Calculated properties

Compound	Symmetry	Case	Functional	Remark	Result
oxygen vacancy in amorphous In–Si–O (In:Si = 5:1)	-	per-site values, averaged	r²SCAN	a learned potential made the glass; not checked against measurements; the RPA puts such levels lower in energy; leaves out sites that trap nothing, so probably too deep for the whole film; some of its traps are shallow in r2SCAN, and may ionise in a larger cell	(+2/0) CTL below the CBM -0.71 eV; +2/0 defect level depth below the conduction band edge (positive = below EC), after any hop to a lower-energy site in each charge state -0.89 eV; depth of the +2/0 charge-transition level below the conduction-band minimum, same site for both charge states -0.57 eV
interstitial O in non-crystalline In-Ga oxide of metal ratio In:Ga = 3:1	-	site hosting a peroxo group at defect charge 0, one O having In neighbors at 2.11 and 2.13 Å, its partner In at 2.12 Å and Ga at 2.14 Å	HISS	a learned potential made the glass; not checked against measurements, and a related check on crystals missed; a single hole may be bound too weakly; one site in one model; includes a lasting rearrangement of the glass	(0/−1) CTL below the CBM 1.05 eV; (−1/−2) CTL below the CBM 1.58 eV; (0/−1) CTL above the VBM 2.14 eV; (−1/−2) CTL above the VBM 1.61 eV
O-site F dopant in amorphous InGaZnO (In/Ga/Zn = 2/3/1)	-	on the O site with neighbors Ga (1.88 Å), Ga (2.02 Å), Zn (2.12 Å) and In (2.22 Å) in the pristine host	r²SCAN	a learned potential made the glass; not checked against measurements; one site in one model; one of its charges may have a lower form; includes a lasting rearrangement of the glass; in a larger cell the conduction band may take its electrons	(+1/−1) CTL below the CBM -1.20 eV
O interstitial in amorphous In-Ga-Zn-O (In:Ga:Zn = 3:1:1)	-	at a site where it relaxes in charge state 0 to a peroxide ion, with O–In bonds of 2.26, 2.29 and 2.31 Å on one O and 2.27 and 2.28 Å on the other	HISS	a learned potential made the glass; not checked against measurements, and a related check on crystals missed; a single hole may be bound too weakly; one site in one model; includes a lasting rearrangement of the glass	(−1/−2) CTL below the CBM 0.82 eV; (−1/−2) CTL above the VBM 2.08 eV
H_i in amorphous SnO2	-	per-site values, averaged	DD-PBE0	a learned potential made the glass; not checked against measurements; some of its traps are shallow in r2SCAN, and may ionise in a larger cell	(+1/−1) CTL below the CBM -0.51 eV; +1/-1 defect level depth below the conduction band edge (positive = below EC), after any hop to a lower-energy site in each charge state -0.52 eV
O-site N in amorphous Ga-Zn mixed oxide ([Ga]:[Zn] = 2:1)	-	avg. of 3 sites, 2 Ga + 2 Zn around the substituted O position	HSE	a learned potential made the glass; not checked against measurements, and a related check on crystals missed; the RPA puts such levels lower in energy	(+1/−1) CTL below the CBM 1.46 eV
trigonal FOY	-	substitutional Si on the F site	r2SCAN with HSE06 band edges	a charge may not be stable; an unsure finite-size correction; the carriers may be the host's own; the host's gap may be too narrow; the carriers probably lie mostly on the host's atoms	(−3/−4) CTL below the CBM 0.06 eV
interstitial H in amorphous In-Sn-Zn oxide (In:Sn:Zn = 3:1:2)	-	mean over sites	r²SCAN	a learned potential made the glass; not checked against measurements; the RPA puts such levels lower in energy; some of its traps are shallow in r2SCAN, and may ionise in a larger cell	(+1/−1) CTL below the CBM -1.11 eV; +1/-1 defect level depth below the conduction band edge (positive = below EC), after any hop to a lower-energy site in each charge state -1.11 eV
interstitial H in non-crystalline In-Ge oxide of metal ratio In:Ge = 5:1	-	sample average	DD-PBE0	a learned potential made the glass; not checked against measurements; some of its traps are shallow in r2SCAN, and may ionise in a larger cell	(+1/-1) charge transition level below the conduction band minimum, between the most stable site of each charge state -0.48 eV
H interstitial in amorphous In-Sn-Zn-O (In:Sn:Zn = 1:1:1)	-	sample #5, 150 atoms	r²SCAN	a learned potential made the glass; not checked against measurements; the RPA puts such levels lower in energy; the trap may ionise in a larger cell	(+1/-1) charge transition level below the conduction band minimum, between the most stable site of each charge state -0.80 eV
hydrogen interstitial (H_i) in low-density amorphous InGaZnO4, density 5.24 g/cc	-	per-site values, averaged	DD-PBE0	a learned potential made the glass; not checked against measurements; some of its traps are shallow in r2SCAN, and may ionise in a larger cell	(+1/−1) CTL below the CBM 0.04 eV; +1/-1 defect level depth below the conduction band edge (positive = below EC), after any hop to a lower-energy site in each charge state 0.04 eV
O on B's site beside O on N's site in free-standing monolayer h-BN	-	-	rev-vdW-DF2	the same atoms are lower as another defect; the conduction band edge is a weakly bound state; such values missed their lab check	(+1/0) CTL below the CBM 4.84 eV; (0/−1) CTL below the CBM 0.53 eV
interstitial O in non-crystalline In-Zn oxide of metal ratio In:Zn = 5:1	-	site hosting a peroxo group at defect charge 0, one O having In neighbors at 2.26 and 2.33 Å, its partner Zn at 2.06 Å and In at 2.29 and 2.36 Å	DD-PBE0	a learned potential made the glass; not checked against measurements, and a related check on crystals missed; a single hole may be bound too weakly; one site in one model; includes a lasting rearrangement of the glass; a lower form of another sort isn't counted	(−1/−2) CTL below the CBM 1.22 eV; (−1/−2) CTL above the VBM 1.16 eV
O2 interstitial in amorphous Ga-Zn oxide with a cation ratio of Ga:Zn = 1:1	-	adjacent to a void, where the 0 charge state is a spin-triplet O2 molecule with one O coordinated to Zn at 2.36 Å and the other to no cation	HSE	a learned potential made the glass; not checked against measurements, and a related check on crystals missed; one site in one model	(0/−2) CTL below the CBM 0.95 eV; (0/−1) CTL below the CBM 1.08 eV; (−1/−2) CTL below the CBM 0.82 eV
O interstitial in amorphous In-Ga-Zn-O (In:Ga:Zn = 2:1:2)	-	at a site where it rests at charge 0 as a peroxide ion, with O bonded to Ga at 1.93 Å, In at 2.32 Å, In at 2.50 Å, and O bonded to Ga at 1.99 Å, Zn at 2.05 Å	r²SCAN	a learned potential made the glass; not checked against measurements, and a related check on crystals missed; a single hole may be bound too weakly; one site in one model; includes a lasting rearrangement of the glass	(0/−1) CTL below the CBM 0.52 eV; (0/−1) CTL above the VBM 0.63 eV
wurtzite CdS	P63mc	interstitial Si	r2SCAN+rVV10 with HSE06 band edges	a lower state may be missing; a charge may not be stable	(+1/0) CTL below the CBM 0.49 eV
O-site F in amorphous Ga-Zn mixed oxide ([Ga]:[Zn] = 5:1)	-	on a fourfold-coordinated O site with Ga (1.90, 1.92 Å) and Zn (2.01, 2.12 Å) neighbors in the defect-free host	HSE	a learned potential made the glass; not checked against measurements; one site in one model; one of its charges may have a lower form; includes a lasting rearrangement of the glass	(+1/−1) CTL below the CBM -0.40 eV
rutile O2Ti	P4_2/mnm	Ni interstitial	HSE	a lower state may be missing; not converged with the cell's size; less sure for a partly filled d or f shell; a charge may not be stable; the host's gap is unsure; this method missed its lab check	(+2/+1) CTL below the CBM 0.06 eV
oxygen vacancy in amorphous Al–Sn–Zn–O (Al:Sn:Zn = 1:2:4)	-	per-site values, averaged	HISS	a learned potential made the glass; not checked against measurements	(+2/0) CTL below the CBM 0.60 eV; +2/0 defect level depth below the conduction band edge (positive = below EC), after any hop to a lower-energy site in each charge state 0.47 eV; depth of the +2/0 charge-transition level below the conduction-band minimum, same site for both charge states 0.67 eV
rhombohedral MoS2	-	Zn interstitial	DD-RSH-CAM	a lower state may be missing; a less sure level; may be too deep; this method missed its lab check	(+1/0) CTL below the CBM 0.38 eV
O vacancy with one H inside, in amorphous InMgO (cation ratio In:Mg = 5:1)	-	per-site values, averaged	HSE	a learned potential made the glass; not checked against measurements; the RPA puts such levels lower in energy; only 6 of 12 sites gave a value; leaves out sites that trap nothing, so probably too deep for the whole film; some of its traps are shallow in r2SCAN, and may ionise in a larger cell	(+1/−1) CTL below the CBM -1.04 eV; +1/-1 defect level depth below the conduction band edge (positive = below EC), after any hop to a lower-energy site in each charge state -1.15 eV
O_i in amorphous In2O3	-	where, in charge state 0, a peroxide bond joins an O with 2.16 and 2.22 Å bonds to In and an O with 2.11, 2.33 and 2.53 Å bonds to In	HSE	a learned potential made the glass; not checked against measurements, and a related check on crystals missed; a single hole may be bound too weakly; one site in one model	(0/−1) CTL below the CBM 0.37 eV; (−1/−2) CTL below the CBM 0.99 eV; (0/−1) CTL above the VBM 1.67 eV; (−1/−2) CTL above the VBM 1.04 eV
ordered Sc0.125Al0.875N	Cm	substitutional Si on the Al site, ordered compound, not a random alloy, Wyckoff site 4b, 4 × N at d_avg = 1.89 Å	HSE	a lower state may be missing; a charge may not be stable; the host's gap may be too narrow; this method missed its lab check	(+1/0) CTL below the CBM 0.19 eV; (0/−1) CTL below the CBM 0.11 eV
tetragonal OSn	-	substitutional Ag on the Sn site	DD-RSH-CAM + a hydrogenic model with r2SCAN's band mass	an unsure finite-size correction; less sure for a partly filled d or f shell; the host's gap may be too wide; this method missed its lab check	(0/−1) CTL below the CBM 0.45 eV
ζ-Nb2O5	-	substitutional C on the O site, occupying 8f with 2 Nb neighbours at an average 1.94 Å	DD-RSH-CAM	-	(+1/−2) CTL below the CBM 0.91 eV
AsGeSe	Pnna	O interstitial	HSE	a charge may not be stable; a lower state may be missing; this method missed its lab check	(0/−2) CTL below the CBM 0.12 eV
interstitial O in non-crystalline In-Zn oxide of metal ratio In:Zn = 1:2	-	at a site where it rests at charge 0 as a peroxide ion, with O bonded to In at 2.18 Å, In at 2.23 Å, In at 2.32 Å, and O bonded to Zn at 2.02 Å, Zn at 2.05 Å, Zn at 2.27 Å	r²SCAN	a learned potential made the glass; not checked against measurements, and a related check on crystals missed; a single hole may be bound too weakly; one site in one model; a lower form exists; includes a lasting rearrangement of the glass; a lower form of another sort isn't counted	(−1/−2) CTL below the CBM 0.72 eV; (−1/−2) CTL above the VBM 0.10 eV
H interstitial in amorphous In-Si-Zn-O (In:Si:Zn = 3:1:2)	-	sample average	r²SCAN	a learned potential made the glass; not checked against measurements; the RPA puts such levels lower in energy; some of its traps are shallow in r2SCAN, and may ionise in a larger cell	(+1/-1) charge transition level below the conduction band minimum, between the most stable site of each charge state -0.69 eV
rhombohedral LiNbO3	R3c	N interstitial	HSE	a lower state may be missing; the host's gap is unsure; this method missed its lab check	(−1/−3) CTL below the CBM 0.79 eV
interstitial O2 in amorphous InGaZnO_x (In:Ga:Zn = 5:1:3)	-	mean across sites adjacent to voids	HSE06 (relaxed in HSE06)	a learned potential made the glass; not checked against measurements, and a related check on crystals missed	(0/−2) CTL below the CBM 0.40 eV; (0/−1) CTL below the CBM 0.61 eV
interstitial H in non-crystalline Sn-Zn oxide of metal ratio Sn:Zn = 1:2	-	sample #1, 154 atoms	r²SCAN	a learned potential made the glass; not checked against measurements; the RPA puts such levels lower in energy	+1/-1 charge-state transition level measured downward from the CBM (each charge at its preferred site, non-hydride configurations excluded at -1) -0.87 eV
interstitial O2 in amorphous InGaZnO_x (In:Ga:Zn = 1:1:2)	-	at a site beside a void where it rests at charge 0 as a triplet O2 molecule, with O bonded to Zn at 2.38 Å, Zn at 2.41 Å, and O bonded to no metal	DD-PBE0	a learned potential made the glass; not checked against measurements, and a related check on crystals missed; one site in one model	(0/−2) CTL below the CBM 1.12 eV; (0/−1) CTL below the CBM 1.06 eV; (−1/−2) CTL below the CBM 1.18 eV